Within r²SCAN, Hf2Mn3Al [R-3m] is found to have an electronic DOS at the Fermi energy of 0.78 per eV per atom.

Within r²SCAN, La₂NiGa₇ [No. 99] is found to have an electronic DOS at the Fermi energy of 0.22 per eV per atom.

Within r²SCAN, Fe₂AuO [No. 46] is found to have an electronic DOS at the Fermi energy of 0.34 per eV per atom.

LaRuZn₂ [No. 15] was studied in r²SCAN, where its electronic DOS at the Fermi energy equals 0.55 per eV per atom.

Ca3AgP [Pnma] was studied in r2SCAN+rVV10, where its electronic DOS at the Fermi energy equals 0.54 per eV per atom.

Within r²SCAN, Pd₈GaSn₂ [No. 71] is found to have an electronic DOS at the Fermi energy of 0.29 per eV per atom.

Hf₃Ni₁₂Ga [No. 123] was studied in r²SCAN, where its electronic DOS at the Fermi energy equals 0.34 per eV per atom.

Within r²SCAN, LaTc₂Si₂B [No. 123] is found to have an electronic DOS at the Fermi energy of 0.30 per eV per atom.

Within r²SCAN, Ta₅Ga₂As [No. 69] is found to have an electronic DOS at the Fermi energy of 0.57 per eV per atom.

IrPdZnAl [No. 99] was studied in r²SCAN, where its electronic DOS at the Fermi energy equals 0.21 per eV per atom.

Within r2SCAN+U, Eu2UF8 [I4/mmm] is found to have an electronic DOS at the Fermi energy of 1.34 per eV per atom.

Within r2SCAN+U, NaBa₄Mn₂O₉ [No. 150] is found to have an electronic DOS at the Fermi energy of 0.55 per eV per atom.

Within r²SCAN, Cu₂Sn₃ [No. 167] is found to have an electronic DOS at the Fermi energy of 0.39 per eV per atom.

CaYAg₂ [No. 123] was studied in r²SCAN, where its electronic DOS at the Fermi energy equals 0.71 per eV per atom.

Within r²SCAN, CrCoH [No. 51] is found to have an electronic DOS at the Fermi energy of 0.30 per eV per atom.

Within r²SCAN, TaPdPt₃ [No. 15] is found to have an electronic DOS at the Fermi energy of 0.69 per eV per atom.